First-principles data

According to PBEsol, Mg$_{4}$Te$_{3}$S in Pm$\bar{3}$m (remark: doubtful: the cell and its end members may not have kept one structure) has a ΔH$_{mix}$ relative to MgTe (Fm$\bar{3}$m) and MgS (Fm$\bar{3}$m) of 96.90 meV per atom.